When HfTeSe in C2/m (-1.5% biaxial strain in the (100) plane) is calculated with MS-PBEl, the density of states N(E) averaged over approximately E_F ± 0.2 eV is 0.128 states/eV per atom.
We ran PBEsol on NiNbAl₂ in P4/mmm, #123 and found that its density of states N(E) averaged over approximately E_F ± 0.2 eV is 0.560 states/eV per atom, its mean magnitude of the group velocity on the Fermi surface is 4.023 10⁵ m/s, its isotropic shear modulus μ (Hill approximation) is 88.75 GPa, its aggregate Young's modulus Y (VRH) is 224.7 GPa, its elastic tensor component C11 is 257.4 GPa and its elastic tensor component C12 is 109.3 GPa.
When Cu₃Ni in P6₃/mmc, #194 is calculated with LAK, the density of states N(E) averaged over approximately E_F ± 0.2 eV is 0.443 states/eV per atom.
When In₃NAsSb in P3m1, #156 (+1% uniaxial strain along [1-100]) is calculated with HSE06, the density of states N(E) averaged over approximately E_F ± 0.2 eV is 0.138 states/eV per atom.
When HfZrSe2Te2 in P-3m1 (-0.5% biaxial strain in the (0001) plane) is calculated with r²SCAN+rVV10, the density of states N(E) averaged over approximately E_F ± 0.2 eV is 0.209 states/eV per atom.
When C15 NbCr₂ in Fd3̄m, #227 (+1.6% uniaxial strain along [001], other dimensions held) is calculated with HISS+SOC, the density of states N(E) averaged over approximately E_F ± 0.2 eV is 0.574 states/eV per atom, the total energy per atom referenced to zero strain is 2.638 meV/atom and the uniaxial stress σ (positive in tension) is 3.910 GPa.
When LaRhGe₃ in I4mm, #107 is calculated with r²SCAN, the density of states N(E) averaged over approximately E_F ± 0.2 eV is 0.298 states/eV per atom.
We ran rev-vdW-DF2 on Ca2Ag in I4/mcm and found that its density of states N(E) averaged over approximately E_F ± 0.2 eV is 0.772 states/eV per atom.
When Zr₃S₂Se₃Te in P3m1, #156 is calculated with r²SCAN-L, the density of states N(E) averaged over approximately E_F ± 0.2 eV is 0.213 states/eV per atom.
We ran LDA on RuP in Cmcm, #63 and found that its density of states N(E) averaged over approximately E_F ± 0.2 eV is 0.491 states/eV per atom and its mean magnitude of the group velocity on the Fermi surface is 5.468 10⁵ m/s.
When MgLaCu₂ in Fm3̄m, #225 (+3.6% biaxial strain in the (111) plane) is calculated with r²SCAN-L, the density of states N(E) averaged over approximately E_F ± 0.2 eV is 0.734 states/eV per atom, the mean magnitude of the group velocity on the Fermi surface is 4.013 10⁵ m/s and the direction-averaged in-plane stress σ_ip (positive for tension) is 2.553 GPa.
When ordered Zn₀.₅Cd₀.₅Se in P4/mmm, #123 is calculated with HSE06, the density of states N(E) averaged over approximately E_F ± 0.2 eV is 0.197 states/eV per atom and the mean magnitude of the group velocity on the Fermi surface is 3.188 10⁵ m/s.
When ordered Hf₀.₂₅Zr₀.₇₅Al in Cm, #8 is calculated with optB88-vdW, the density of states N(E) averaged over approximately E_F ± 0.2 eV is 0.722 states/eV per atom.
We ran MS0 on CuAsS in P3̄m1, #164 (-2.4% biaxial strain in the (10-10) plane) and found that its density of states N(E) averaged over approximately E_F ± 0.2 eV is 0.231 states/eV per atom, its total energy per atom referenced to zero strain is 9.745 meV/atom and its direction-averaged in-plane stress σ_ip (positive for tension) is -2.861 GPa.
We ran HSE06+D3(BJ) on SbO₂At in Cmcm, #63 (-2% biaxial strain in the (001) plane) and found that its density of states N(E) averaged over approximately E_F ± 0.2 eV is 0.136 states/eV per atom, its total energy per atom referenced to zero strain is 11.44 meV/atom and its direction-averaged in-plane stress σ_ip (positive for tension) is -4.849 GPa.
When LuNi in Pm3̄m, #221 is calculated with r²SCAN+rVV10, the density of states N(E) averaged over approximately E_F ± 0.2 eV is 0.580 states/eV per atom, the mean magnitude of the group velocity on the Fermi surface is 7.155 10⁵ m/s, the intraband plasma frequency ω_p (isotropic average) is 6.670 eV and the (ρλ)_avg over directions is 7.725 10⁻¹⁶ Ω m².